Computed values

Ta6MnSn2 (P-62m); DFT-r2SCAN; average Bader volume of Ta 17.2 Å3; average Bader volume of Mn 14.7 Å3; average Bader volume of Sn 22.1 Å3
CaLaSn2 (Amm2); DFT-r2SCAN; average Bader volume of Ca 16.1 Å3; average Bader volume of La 27.0 Å3; average Bader volume of Sn 41.0 Å3
Rb2LiPO4 (Cmc21); DFT-r2SCAN; average Bader volume of Rb 24.9 Å3; average Bader volume of Li 2.9 Å3; average Bader volume of P 2.9 Å3; average Bader volume of O 17.3 Å3
phosphorus pentasulfide (P-1); r2SCAN+rVV10; average Bader volume of P 10.3 Å3; average Bader volume of S 30.7 Å3
Ho7FeI12 (R-3); r2SCAN+rVV10; average Bader volume of Ho 18.2 Å3; average Bader volume of Fe 29.3 Å3; average Bader volume of I 46.1 Å3
Sc2Zr3C4 (C2/m); DFT-r2SCAN; average Bader volume of Sc 11.5 Å3; average Bader volume of Zr 14.3 Å3; average Bader volume of C 16.4 Å3
Rb2SrCdBi2 (Pmc21); r2SCAN+rVV10; average Bader volume of Rb 30.3 Å3; average Bader volume of Sr 22.4 Å3; average Bader volume of Cd 28.9 Å3; average Bader volume of Bi 54.1 Å3
chromium antimony triselenide (Pnma); r2SCAN+rVV10; average Bader volume of Cr 10.8 Å3; average Bader volume of Sb 23.8 Å3; average Bader volume of Se 27.6 Å3
VRh5Ga4 (Cmmm); DFT-r2SCAN; average Bader volume of V 10.2 Å3; average Bader volume of Rh 16.6 Å3; average Bader volume of Ga 10.7 Å3
C14H22N8O12 (P-1); r2SCAN+rVV10; average Bader volume of C 9.1 Å3; average Bader volume of H 4.6 Å3; average Bader volume of O 16.4 Å3; average Bader volume of N 8.7 Å3
Cs3Y2Br9 (R-3c); r2SCAN+rVV10; average Bader volume of Cs 39.1 Å3; average Bader volume of Y 14.7 Å3; average Bader volume of Br 39.8 Å3
Ba2IrO4 (I41/acd); DFT-r2SCAN; average Bader volume of Ba 22.7 Å3; average Bader volume of Ir 11.9 Å3; average Bader volume of O 12.7 Å3
CaCuMgF6 (C2/c); r2SCAN+U; average Bader volume of Ca 12.0 Å3; average Bader volume of Cu 8.7 Å3; average Bader volume of Mg 4.4 Å3; average Bader volume of F 14.8 Å3
SrRhInSn (R3m); DFT-r2SCAN; average Bader volume of Sr 21.3 Å3; average Bader volume of Rh 26.5 Å3; average Bader volume of In 26.0 Å3; average Bader volume of Sn 31.6 Å3
V4GaC2As (P-6m2); DFT-r2SCAN; average Bader volume of V 9.0 Å3; average Bader volume of Ga 18.6 Å3; average Bader volume of C 11.0 Å3; average Bader volume of As 17.7 Å3
PdPt2Ga6 (P-3m1); DFT-r2SCAN; average Bader volume of Pd 20.6 Å3; average Bader volume of Pt 23.8 Å3; average Bader volume of Ga 14.7 Å3
CaNi5In (R-3m); DFT-r2SCAN; average Bader volume of Ca 12.2 Å3; average Bader volume of Ni 13.7 Å3; average Bader volume of In 18.7 Å3
Bi4Te5S (Cm); r2SCAN+rVV10; average Bader volume of Bi 26.5 Å3; average Bader volume of Te 39.5 Å3; average Bader volume of S 32.4 Å3
LaIn4SnS8 (R3m); r2SCAN+rVV10; average Bader volume of La 22.1 Å3; average Bader volume of In 18.3 Å3; average Bader volume of Sn 29.2 Å3; average Bader volume of S 29.9 Å3
Ca2MgIn2 (C2/m); DFT-r2SCAN; average Bader volume of Ca 17.0 Å3; average Bader volume of Mg 10.9 Å3; average Bader volume of In 50.3 Å3
Ca2V3O8 (C2/m); r2SCAN+U; average Bader volume of Ca 12.2 Å3; average Bader volume of V 7.0 Å3; average Bader volume of O 13.9 Å3
La2CuGa3 (Fmmm); DFT-r2SCAN; average Bader volume of La 23.8 Å3; average Bader volume of Cu 20.1 Å3; average Bader volume of Ga 23.9 Å3
Hf4Zn2Al5 (P2/m); DFT-r2SCAN; average Bader volume of Hf 16.8 Å3; average Bader volume of Zn 18.2 Å3; average Bader volume of Al 18.3 Å3
CaLa2Te3 (Immm); r2SCAN+rVV10; average Bader volume of Ca 14.8 Å3; average Bader volume of La 24.8 Å3; average Bader volume of Te 44.6 Å3
Sr2Fe2OSe2F2 (I4/mmm); DFT-r2SCAN; average Bader volume of Sr 16.9 Å3; average Bader volume of Fe 10.8 Å3; average Bader volume of O 12.8 Å3; average Bader volume of Se 29.7 Å3; average Bader volume of F 13.8 Å3
La4AgTe3 (P2/c); r2SCAN+rVV10; average Bader volume of Ag 38.4 Å3; average Bader volume of La 25.1 Å3; average Bader volume of Te 42.1 Å3
Pt2Sn3 (P63/mmc); DFT-r2SCAN; average Bader volume of Pt 23.7 Å3; average Bader volume of Sn 20.2 Å3
Nb6WMo (Amm2); DFT-r2SCAN; average Bader volume of Nb 16.4 Å3; average Bader volume of W 21.0 Å3; average Bader volume of Mo 19.1 Å3
Rb2Tl2PdO6 (C2/m); DFT-r2SCAN; average Bader volume of Rb 24.2 Å3; average Bader volume of Tl 16.8 Å3; average Bader volume of Pd 11.2 Å3; average Bader volume of O 14.4 Å3
Tl5Cd2Cl12 (C2/m); r2SCAN+rVV10; average Bader volume of Tl 27.0 Å3; average Bader volume of Cd 15.7 Å3; average Bader volume of Cl 29.9 Å3
niobium arsenide (I41md); DFT-r2SCAN; average Bader volume of Nb 15.1 Å3; average Bader volume of As 20.1 Å3
AgCdCr4Se8 (F-43m); DFT-r2SCAN; average Bader volume of Ag 22.9 Å3; average Bader volume of Cd 21.5 Å3; average Bader volume of Cr 10.9 Å3; average Bader volume of Se 27.8 Å3